DFT results

IrAl (space group Pm-3m, No. 221), F bound to the Al vacancy
functional: PBEsol on rescaled r2SCAN geometries
remark: not checked against measurements; the real crystal is probably full of vacancies, unlike this ideal one
log₁₀ c_v for 50% F trapping at 100 °C (c_v in vacancies per host atom): -28.2
log₁₀ c_v for 50% F trapping at 400 °C (c_v in vacancies per host atom): -15.6
log₁₀ c_v for 50% F trapping at 800 °C (c_v in vacancies per host atom): -9.8

Ag (space group Fm-3m, No. 225), F–vacancy complex
functional: RPBE on rescaled r2SCAN geometries
remark: not checked against measurements; it has a very soft mode at the vacancy, so its vibrations are rough
log₁₀ c_v for 50% F trapping at 100 °C (c_v in vacancies per host atom): -17.6
log₁₀ c_v for 50% F trapping at 400 °C (c_v in vacancies per host atom): -10.9
log₁₀ c_v for 50% F trapping at 800 °C (c_v in vacancies per host atom): -7.8

Ni2Si (space group Pnma, No. 62), F bound to the Ni vacancy, the lowest of the inequivalent Ni sites
functional: PBEsol on rescaled r2SCAN geometries
remark: not checked against measurements
log₁₀ c_v for 50% F trapping at 100 °C (c_v in vacancies per host atom): -28.4
log₁₀ c_v for 50% F trapping at 400 °C (c_v in vacancies per host atom): -15.9
log₁₀ c_v for 50% F trapping at 800 °C (c_v in vacancies per host atom): -10.1

Ta2N (space group P-31m, No. 162), F bound to the N vacancy, the lowest of the inequivalent N sites
functional: PBEsol on rescaled r2SCAN geometries
remark: not checked against measurements; includes the vacancy's move to another kind of site
log₁₀ c_v for 50% F trapping at 100 °C (c_v in vacancies per host atom): -11.3
log₁₀ c_v for 50% F trapping at 400 °C (c_v in vacancies per host atom): -6.5
log₁₀ c_v for 50% F trapping at 800 °C (c_v in vacancies per host atom): -4.3